Computed values

transition-state theory on r2SCAN+rVV10 (no better than guessing on published processes) run on bare Mo(110) versus amorphous Si3N4 with surface densities of 4.3 nm⁻² NH2 and 4.3 nm⁻² NH, initial uptake of MoCl5 after the inhibitor butanal (100 Pa; a layer with a one-molecule gap in each cell wherever it stays), precursor at 10 Pa (remark: this method missed its lab check on sticking probabilities; first steps on ideal surfaces, not a film's selectivity; one patch of a glass that a learned potential made; the slab has a lower form; this approach missed its lab check on selectivity; uptake on Mo(110) is rough; uptake on Si3N4 may be too high) finished: log10 of the Mo(110)/Si3N4 uptake rate ratio at 250 °C = 0.0, log10 of the Mo(110)/Si3N4 uptake rate ratio at 400 °C = 0.1